{"compound": "transition state of nitrogen in-diffusion at the aluminum-terminated Al3Ti(110) surface", "system": "5.7 N/nm² (4/cell), weakest-bound adatom, surface ↔ subsurface (≤ 2.15 Å deep), most stable site of each, rest on the surface", "method": "rev-vdW-DF2", "maximal host-lattice displacement u_max produced jointly by all N atoms in the cell [Å]": 0.71, "host-lattice strain energy per cell due to all N atoms [eV]": 2.54}
{"compound": "C in a subsurface interstitial site of TiN(100)", "system": "1.4 × 10¹⁴ C atoms/cm², most stable position in the 2.15–4.3 Å depth range", "method": "rev-vdW-DF2", "remark": "a host atom moved far off its site", "maximum host-atom displacement [Å]": 1.40, "elastic energy of the host crystal [eV]": 4.91}
{"compound": "transition state of nitrogen in-diffusion at the aluminum-terminated Al3Ta(110) surface", "system": "the least strongly bound of 4.3 N/nm² adsorbed atoms (3 per cell), the others staying on the surface, on the path between its preferred site in the top 2.15 Å and its preferred site 2.15 to 5 Å below the surface", "method": "rev-vdW-DF2", "maximal host-lattice displacement u_max produced jointly by all N atoms in the cell [Å]": 0.42, "host-lattice strain energy per cell due to all N atoms [eV]": 2.02}
{"compound": "transition state for inward diffusion of F at CoSi2(110) with mixed Co/Si termination", "system": "F coverage 1.2 atoms/nm², between the most stable subsurface sites at depths of up to 2.15 Å and 2.15–4.3 Å", "method": "rev-vdW-DF2", "maximum host-atom displacement [Å]": 0.84, "elastic energy of the host crystal [eV]": 2.79}
{"compound": "interstitial N in the subsurface of Al/Ru-terminated RuAl(110)", "system": "1.3 × 10¹⁴ N atoms/cm², most stable position in the 2.15–4.3 Å depth range", "method": "rev-vdW-DF2", "maximum host-atom displacement [Å]": 0.43, "elastic energy of the host crystal [eV]": 0.94}
{"compound": "atomic P on the Mo/Si-terminated tetragonal MoSi2(110) surface", "system": "1.9 P atoms/nm², most stable site", "method": "rev-vdW-DF2", "maximum host-atom displacement [Å]": 0.13, "elastic energy of the host crystal [eV]": 0.17}
{"compound": "transition state for inward diffusion of O at Ti5Si3(0001) with mixed Si/Ti termination", "system": "2.1 O/nm², most stable surface site ↔ most stable subsurface site within the top 2.15 Å", "method": "rev-vdW-DF2", "maximum host-atom displacement [Å]": 0.63, "elastic energy of the host crystal [eV]": 0.84}
{"compound": "the transition state for diffusion of Cl into the Ni/Si-terminated NiSi(111) surface", "system": "axes b < a < c, 1.3 Cl atoms/nm², between its most stable site on the surface and that 2.15 to 4.3 Å deep", "method": "rev-vdW-DF2", "remark": "a whole plane shifted sideways, so it may depend on the slab's size; the saddle leads to a state with a displaced host atom", "maximum host-atom displacement [Å]": 1.31, "elastic energy of the host crystal [eV]": 5.07}